DFT results

compound	space group	system	functional	remark	result
clean wurtzite ZnO(101̄0) surface	-	reaction Zn(Me2amd)* + H(Me2amd)(g) → Zn(Me2amd)2* + H* (on O) (Me2amd = N,N'-dimethylacetamidinate) at a top Zn atom (originally bonded to 3 O), 1.34 nm² cell	r2SCAN+rVV10	not checked against measurements; a state may be metastable; crowded by its periodic images	ΔE_uptake of the ligand -1.66 eV
the aqueous cleavage of the Si-N bond of Si(NH2)2(OH)-NHSiH3 (a cluster model of silicon nitride) by HF2⁻	-	3 further explicit waters, etchant at 1 mol/L, an alternative to the lowest path found, associative path	DLPNO-CCSD(T)/CBS//B3LYP-D4 plus ωB97M-V/SMD solvation	this method missed its lab check; ωB97M-V's Si-N barriers are far below those from measured etch rates	activation free energy at 25 °C (largest rise from the reactants or any earlier minimum) 93.7 kJ mol⁻¹
a free-standing (0001) film of 4 cation layers cut from α (corundum, R-3c) Ga2O3	-	indexed on a 5.0 × 5.0 × 13.4 Å cell, bare	one-shot HSE06 on r2SCAN+rVV10 orbitals and geometries	not checked against measurements; the k-mesh can miss a band edge	two-surface average ionization energy (IE) 7.96 eV; mean electron affinity of the two faces 3.27 eV; theoretical band gap (counting any surface states) 4.69 eV
YIrGe	No. 62	r2SCAN structure, axes b < a < c	HSE06	-	product of bulk resistivity and electron mean free path for current along a, with constant mean free path 51.7 ×10⁻¹⁶ Ω m²; ρ₀λ product along b (constant mean free path approximation) 30.1 ×10⁻¹⁶ Ω m²; c-axis ρ₀λ figure of merit in the constant-mean-free-path approximation 38.1 ×10⁻¹⁶ Ω m²; ρ×λ figure of merit (constant mean free path, from the isotropic average of the conductivity tensor) 38.1 ×10⁻¹⁶ Ω m²
wurtzite GaN alloyed with Zn and W at 25% and 8.33% of the cation sites, respectively	-	stress-free, one quasi-random Ga32Zn12W4N48 cell	r2SCAN+rVV10	this method missed its lab check; the gap is narrow, which makes responses unsure	in-plane optical dielectric constant (perpendicular to c) 6.56; high-frequency dielectric constant parallel to the c axis 6.70
initially bare Si0.5Ge0.5(100), with buckled dimers (p(2×2)), after adsorbing 13.1 Br per nm²	-	1.23 nm² cell	r2SCAN+rVV10	a rebuilt layer, which a real surface needn't reach; one random arrangement of the alloy; this method missed its lab check on level shifts	ΔE_vac vs. the unmodified surface (referenced to the potential deep in the slab) 0.74 eV
CoCp2 adsorbed on fluorinated α-Al2O3(0001), with 15.3 bridging F per nm²	-	coverage 0.73 per nm², intact	RPBE-D3//r2SCAN+rVV10	not checked against measurements	adsorption energy, negative when adsorption is favourable -0.42 eV
ligand-exchange equilibrium [Hf(OH)₂(H₂O)₆]²⁺ + C₂H₂O₄ ⇌ [Hf(C₂O₄)(H₂O)₆]²⁺ + 2 H₂O in water	-	ligand, in any protonation state: oxalate	r2SCAN-D4/SMD//B3LYP-D4 with no outer waters	not checked against measurements, and ωB97M-V/SMD's mean absolute error on binding constants is 8.1 log units	log10(Keq) at T = 25 °C 10.9
amorphous In-Ga-Zn oxide (In:Ga:Zn = 10:1:1)	-	O atom (of a hydroxyl; neighbours Zn at 2.06 Å (which has 4 O), In at 2.24 Å (6 O), In at 2.30 Å (6 O); H at 0.972 Å; 0.97 Å from the defect) at interstitial H (charge -1; as a hydroxyl; nearest metals Zn at 2.5 Å, In at 2.6 Å, In at 2.7 Å, In at 3.4 Å and In at 3.6 Å)	r2SCAN	such values missed their lab check; a learned potential made the glass; it may ionize in a larger cell; metals trap two of the electrons, and in HSE06 such forms are almost never as stable as charge +1; includes a lasting rearrangement of the glass	oxygen-17 quadrupolar coupling C_Q -6.34 MHz; asymmetry ηQ of the quadrupole coupling tensor 0.29
cobalt atom replacing tungsten in a free-standing 2H-WS₂ monolayer	-	-	r2SCAN+rVV10 with spin–orbit coupling	such values missed their lab check	trap level Et − Ev (0/+1) 0.04 eV; trap depth Ec − Et (0/+1) 1.67 eV; position of the +1/0 defect transition level relative to E_vac -5.68 eV; trap level Et − Ev (-1/0) 1.06 eV; trap depth Ec − Et (-1/0) 0.65 eV; position of the 0/-1 defect transition level relative to E_vac -4.66 eV
amorphous In-Ga-Zn oxide (In:Ga:Zn = 1:1:2)	-	Zn atom (bonded to 4 O at 1.93 to 2.01 Å), defect-free, quenched sample 6	r2SCAN with semicore states	such values missed their lab check; a learned potential made the glass	QCC C_Q for Zn-67 24.7 MHz
amorphous oxide with a metal composition of In:Ga:Zn = 1:1:4	-	O atom (of a hydroxyl; neighbours Zn at 1.98 Å (which has 4 O), In at 2.06 Å (5 O); H at 0.985 Å; 0.99 Å from the defect) at interstitial H (charge +1; as a hydroxyl; nearest metals Zn at 2.3 Å, Ga at 2.5 Å, Zn at 2.5 Å, In at 2.6 Å and Zn at 2.9 Å), 1 eV broadening, energy scale calibrated to ZnO's measured peak	LAK with a full core hole on r2SCAN geometries	such values missed their lab check; a learned potential made the glass; includes a lasting rearrangement of the glass	O K-edge absorption threshold (taken at a cross-section of 0.25 Mb) 532.94 eV; intensity-weighted mean energy of the O K-edge absorption (528–548 eV) 539.42 eV; O K-edge XAS peak position (1st of 2 peaks) 535.5 eV; photon energy of O K-edge absorption peak 2 of 2 539.8 eV
H-covered Si(001)-2×1, with one P atom just under the site	-	reaction SiCl2(g) + H* → SiHCl2* (insertion in a surface bond) at a surface Si atom, 2.36 nm² cell	r2SCAN+rVV10	-	zero-point energy correction to the adsorption energy before reaction 0.01 eV
(100) crystal face of the δ form of ZnCl₂	-	ligand transfer Cl* + HCOOH → HCOO* + HCl, which hands HCOO to a top Zn atom (originally bonded to 4 Cl), 1.82 nm² cell	rev-vdW-DF2//r2SCAN+rVV10	not checked against measurements	adsorption energy before reaction (negative if bound) -0.37 eV; ΔE_rxn (separated reactants → separated products) 0.26 eV; reaction energy with products still adsorbed, relative to the separated reactants 0.02 eV; desorption energy of the product molecule 0.25 eV
a-Si₃N₄ with 4.3 NH₂/nm² and 4.3 NH/nm²	-	MoO2Cl2 adsorbed on a full inhibitor layer of benzotriazole (bound by benzotriazole + NH2* → C6H4N3* + NH3; 3.4 per nm²), 1.16 nm² cell	rev-vdW-DF2//r2SCAN+rVV10	not checked against measurements; one patch of a glass that a learned potential made; the slab has a lower form	adsorption energy for molecular (undissociated) adsorption, negative if favourable -0.58 eV
2D GeSe (monolayer, SnS prototype)	-	at +1% biaxial strain, relaxed from a polar start	PBEsol	not checked against measurements	armchair 2D stress σac (positive = tensile) 0.51 N/m; 2D stress in the zigzag direction (tensile positive) 0.77 N/m